Computed values

MS2 predicts that ScMnNiPt in F-43m has a N(E) within ~0.2 eV of EF of 0.701 states/eV per atom, a Fermi-surface average of vF of 4.602 10⁵ m/s, a spin polarization near the Fermi level of -26.60 % and a maximum local spin moment of 4.035 Bohr magnetons.